Calculated properties

Crystal & Method & Remark & Energy of the highest point on the proposed path relative to the gas-phase reactant [eV] \\
\hline
Ni(PF3)4 dissociation into Ni(PF3)3 and PF3 on the Ni-terminated (100) surface of δ-Ni2Si (lattice axes b < a < c) & RPBE//rev-vdW-DF2 & the barrier may be too low, as DFT didn't follow the whole path; no saddle, as the path falls straight to the products; a reactant or product has no intact minimum & 1.11 \\